Simulation summary

We ran Boltzmann equation in PET-MAD, on a structure that the potential relaxed and DFT didn't on LiO2H3 in C2/m (temperature: 300) and found that its directionally averaged lattice contribution to the thermal conductivity at room temperature (MLFF + BTE) is 6.01 W/m·K, its lattice thermal conductivity along the most conductive direction at room temperature from the Boltzmann transport equation with a machine-learned potential is 7.53 W/m·K, its average lattice thermal conductivity without isotope scattering at room temperature from the Boltzmann transport equation with a machine-learned interatomic potential is 6.02 W/m·K, its average phonon linewidth-to-frequency ratio at room temperature from the Boltzmann transport equation with a machine-learned interatomic potential is 6.80 %, its coherence fraction κ_C/κ_L at room temperature (MLIP, BTE) is 17.00 % and its 4-phonon scattering normalised by total scattering for heat-transporting modes at room temperature (phonon Boltzmann equation, MLFF) is 20.0 %. When In₂GeTe₄ in I-4 is calculated with r2SCAN+rVV10, the total magnetic moment per atom is 0.00 μB per atom.